Simulation summary

adsorbate-free α-quartz SiO2(0001) slab capped by siloxane linkages, reaction BCl3 → BCl2* + Cl* (dissociative adsorption), 1.44 nm² surface cell
functional: HSE06-D3(BJ)//r2SCAN+rVV10
remark: not checked against measurements
reactant adsorption energy (negative if bound): -0.42 eV

bare (-111) surface of monoclinic HfO2, ligand transfer O* + NbF5 → O-NbF4* + F*, which hands F to a top Hf atom (originally bonded to 6 O), surface unit cell of 1.31 nm²
functional: HSE06-D3(BJ)//r2SCAN+rVV10
remark: not checked against measurements
adsorption energy before reaction (negative if bound): -3.50 eV
reaction energy referenced to the separated reactants: -3.43 eV
product energy relative to the isolated reactants, at the most favourable site found: -3.80 eV

bare (10-10) face of hexagonal wurtzite ZnO, ligand transfer O* + Hacnac → O-H* + acnac* (acnac = 4-iminopent-2-en-2-olate), which hands acnac to a top Zn atom (originally bonded to 3 O), surface unit cell of 1.34 nm²
functional: HSE06-D3(BJ)//r2SCAN+rVV10
remark: not checked against measurements
adsorption energy before reaction (negative if bound): -1.75 eV
reaction energy referenced to the separated reactants: -1.65 eV
reaction energy (from the separated reactants to the product, in the surface's lowest form found): -2.12 eV

AlN(10-10) at zero adsorbate coverage, etch step Cl2(g) → Cl (on 1 Al and 1 N) + Cl (on 1 Al) (Cl2 breaking its Cl-Cl bond), surface unit cell of 0.93 nm²
functional: rev-vdW-DF2//r2SCAN+rVV10
remark: not checked against measurements
adsorption energy before reaction (negative if bound): -1.22 eV
reaction energy referenced to the separated reactants: -2.91 eV

Si(100)-(2×1):Br with one Br per dimer atom, etch step (*Si)2(*SiBr)SiBr + H2O(g) → (*Si)2SiBr(OH) + *SiHBr (H2O breaking the Si-Si dimer bond), 1.18 nm² supercell
functional: RPBE//r2SCAN+rVV10
remark: not checked against measurements
reactant adsorption energy (negative if bound): 0.03 eV
ΔE_rxn from isolated reactants to product: 1.06 eV

chlorine-passivated silicon (001) surface with 2×1 periodicity, reaction Ge2H6(g) + Cl* → GeH3* + GeH3Cl(g) (exchange with a surface group; the two bonds swap partners) at a surface Ge atom next to Ge, surface cell area 2.36 nm²
functional: RPBE//r2SCAN+rVV10
remark: not checked against measurements
adsorption energy before reaction (negative if bound): 0.15 eV
E(separated products) − E(separated reactants): -0.13 eV
product-complex energy relative to the separated reactants (products adsorbed, not yet desorbed): 1.06 eV

otherwise clean InP(001)-2×4 with mixed dimers, reaction AsH2C(CH3)3(g) + CH3* → AsHC(CH3)3* + CH4(g) (exchange with a surface group; the molecule's H atom bonds to the surface group's C atom, and the rest of the molecule stays on the surface) at a surface In atom, a neighbouring P bears H, 2.77 nm² cell
functional: rev-vdW-DF2//r2SCAN+rVV10
remark: not checked against measurements
adsorption energy before reaction (negative if bound): -0.72 eV
E(separated products) − E(separated reactants): -1.18 eV
product-complex energy relative to the separated reactants (products adsorbed, not yet desorbed): -1.28 eV
ΔE_des of the gaseous product: 0.10 eV

stepped 4H-SiC(000-1) surface with bilayer steps, H-terminated except at the reaction site, reaction SiH2(g) + CH3* → CH2(SiH3)* (insertion in a surface bond) at a surface Si atom at a step's edge, adjacent Si-H group, surface supercell of 2.62 nm²
functional: HSE06-D3(BJ)//r2SCAN+rVV10
remark: not checked against measurements; a structure isn't fully relaxed
adsorption energy before reaction (negative if bound): -0.63 eV
energy of reaction, from isolated reactants to product: -2.64 eV

β-Si3N4(0001) surface with 6.0 NH2/nm² and 6.0 NH/nm², reaction N-H* + Hf(NEtMe)4 → N-Hf(NEtMe)3* + HNEtMe (first ligand exchange), surface cell area 1.50 nm²
functional: ωB97M-V//r2SCAN+rVV10
remark: not checked against measurements
adsorption energy before reaction (negative if bound): -1.04 eV
E(separated products) − E(separated reactants): -0.67 eV
best-site reaction energy including product desorption, from separated reactants to separated products (best of the sites found): -0.87 eV
product-complex energy relative to the separated reactants (products adsorbed, not yet desorbed): -0.65 eV

unpassivated Ru(0001) surface, reaction Ta(NMe2)5 → Ta(NMe2)4* + NMe2* (dissociative adsorption), surface cell area 1.01 nm²
functional: RPBE//r2SCAN+rVV10
remark: not checked against measurements
adsorption energy before reaction (negative if bound): 2.52 eV
energy change from the separated reactants to the product, at the best site located: 1.26 eV

otherwise hydrogen-terminated Ge(110) surface, reaction GeH3CH3(g) → GeH2CH3* + H* (dissociative adsorption) at two bonded surface atoms (bare Ge and bare Ge), surface cell area 1.36 nm²
functional: HSE06-D3(BJ)//r2SCAN+rVV10
remark: not checked against measurements
adsorption energy before reaction (negative if bound): -0.58 eV
energy of reaction, from isolated reactants to product: -1.87 eV

otherwise H-covered Si(001) with a (2×1) reconstruction, reaction Si2H6(g) → SiH3* + SiH3* (dissociative adsorption; SiH3 goes to the Si atom and SiH3 to the Ga atom) at the two atoms of one dimer (bare Si and bare Ga), surface cell area 2.36 nm²
functional: HSE06-D3(BJ)//r2SCAN+rVV10 with a ωB97M-V cluster correction
remark: not checked against measurements
adsorption energy before reaction (negative if bound): -0.50 eV

uncovered GaN (10-10) crystal face, etch step CHF3(g) → CF2 (near the surface, with no covalent bond to it) + F (on 1 Ga) + H (on 1 N) (CHF3 breaking its C-F bond), 0.99 nm² supercell
functional: RPBE//r2SCAN+rVV10
remark: not checked against measurements
reactant adsorption energy (negative if bound): 0.09 eV
ΔE_rxn from isolated reactants to product: 0.28 eV

adsorbate-free α-MoO3(010), ligand transfer O* + COCl2 → O-COCl* + Cl*, which hands Cl to a top Mo atom (originally bonded to 6 O), surface unit cell of 1.29 nm²
functional: r2SCAN+rVV10
remark: not checked against measurements; the slab may be too thin
adsorption energy before reaction (negative if bound): -0.36 eV
reaction energy referenced to the separated reactants: 0.29 eV

F-terminated α-Al2O3(0001) (15.3 F/nm²), ligand transfer F* + HCl → Cl* + HF, which hands Cl to a top Al atom (originally bonded to 3 O and 3 F), surface unit cell of 1.37 nm²
functional: ωB97M-V//r2SCAN+rVV10
remark: not checked against measurements
adsorption energy before reaction (negative if bound): -0.14 eV
energy of reaction between the separated reactants and the separated products: 1.07 eV
final-state energy before desorption, relative to the separated reactants: 0.94 eV
energy change on desorption of the gaseous product: 0.12 eV